Calculations on HoErO₂(CN₂) in No. 156 with r2SCAN meta-GGA yield an energy spacing of the two uppermost valence bands of 0.00 eV.

With r2SCAN meta-GGA, we obtain for TlGaGeF6 in C2 a V/N of 17.7 Å^3/atom.